{"compound": "YScO2(O2)", "space_group": "Cm", "method": "r²SCAN", "peak center of the strongest Raman line [1/cm]": 921, "area percentage of the strongest Raman peak": 45, "Raman efficiency of the strongest peak [×10⁻⁹ per cm per sr]": 430, "Raman efficiency summed over all modes [×10⁻⁹ per cm per sr]": 960, "Tr(ε_∞)/3": 4.19}
{"compound": "triclinic Sb6O5F8", "space_group": "P1", "method": "r2SCAN+rVV10 and r2SCAN", "peak center of the strongest Raman line [1/cm]": 348, "area percentage of the strongest Raman peak": 9, "Raman efficiency of the strongest peak [×10⁻⁹ per cm per sr]": 69, "Raman efficiency summed over all modes [×10⁻⁹ per cm per sr]": 770, "Tr(ε_∞)/3": 3.36}
{"compound": "tetragonal Al2AuAgTe4", "space_group": "I-42m", "method": "r2SCAN+rVV10 and r2SCAN", "peak center of the strongest Raman line [1/cm]": 145, "area percentage of the strongest Raman peak": 59, "Raman efficiency of the strongest peak [×10⁻⁹ per cm per sr]": 4200, "Raman efficiency summed over all modes [×10⁻⁹ per cm per sr]": 7200, "Tr(ε_∞)/3": 8.89}
{"compound": "orthorhombic ordered Mg0.25Zn0.75O", "space_group": "Pmn21", "method": "r²SCAN", "peak center of the strongest Raman line [1/cm]": 93, "area percentage of the strongest Raman peak": 12, "Raman efficiency of the strongest peak [×10⁻⁹ per cm per sr]": 5.6, "Raman efficiency summed over all modes [×10⁻⁹ per cm per sr]": 45, "Tr(ε_∞)/3": 3.78}